{"formula": "Mg₂SnGeAs₄", "sg": "No. 82", "xc": "PET-MAD-S 1.6 (machine-learned potential)", "atomic volume [Å^3/atom]": 26.3}
{"formula": "MnNbAl", "sg": "No. 194", "case": "on the lattice of TiNbAl", "xc": "LDA", "net magnetic moment μ [Bohr magnetons per atom]": 0.74}
{"formula": "HfTiCN", "sg": "R3m", "case": "at 7.5 GPa", "xc": "PET-OMat-S (machine-learned potential)", "atomic volume [Å^3/atom]": 10.7}
{"formula": "fluorite-type barium bromide", "sg": "No. 225", "xc": "r²SCAN", "remark": "without LO-TO splitting", "top zone-centre optical mode [cm^-1]": 105}
{"formula": "LiCu3", "sg": "Pm-3m", "xc": "HSE06", "atomic volume [Å^3/atom]": 12.2}
{"formula": "Cu₂CrS₄", "sg": "No. 111", "case": "+2% biaxial strain in the (001) plane", "xc": "LDA", "remark": "without LO-TO splitting", "top zone-centre optical mode [cm^-1]": 488}
{"formula": "ScGaCO", "sg": "R-3m", "xc": "PBEsol", "Debye temperature from elastic wave velocities [K]": 677.6}
{"formula": "Hf₂V₂N₃", "sg": "No. 139", "xc": "MACE-MPA-0 (machine-learned potential)", "lowest q = 0 optical phonon frequency ν_opt (minus sign if imaginary) [cm^-1]": 122.8}